Simulation summary

| Compound | System | Functional | Remark | kt2 (electromechanical coupling) [%] |
|---|---|---|---|---|
| wz-GaN:Mg,Zr with 16.7% Mg and 16.7% Zr as percentages of all cation sites | (0001) film at +2% biaxial strain, one quasi-random Ga32Mg8Zr8N48 cell | r²SCAN+rVV10 | not checked against measurements | 17.8 |
| w-AlN:Gd with Gd at 16.7% of cation sites | (0001) film at +3% biaxial strain, one quasi-random Al40Gd8N48 cell | DFT (LDA) | the same calculation in r2SCAN+rVV10 missed its lab check | 17.8 |